Simulation summary

compound & space group & system & method & result \\
\hline
Pt & Fm-3m, #225 & S interstitial at the 60° 1/2⟨110⟩ dislocation, Burgers vector b = 1/2⟨110⟩, ξ = ⟨110⟩, glide on (111), linear defect density of 1 per 8.3 Å & PBEsol & shortest interatomic distance to S in the bulk crystal 2.18 Å; net charge on the sulfur atom from Löwdin population analysis, in the bulk 0.36 e \\
SiC & F-43m & S on C's site at the Si core of the 30° Shockley partial, Burgers vector 1/6⟨112⟩, line along ⟨110⟩, glide plane (111), core structure: glide set, with its core atoms paired along the line, one defect per 12.3 Å of line & r2SCAN & d_min(S–X) in bulk, X = any neighboring atom, charge state +2 2.18 Å; Löwdin atomic charge on S in the bulk (q = +2) 0.02 e \\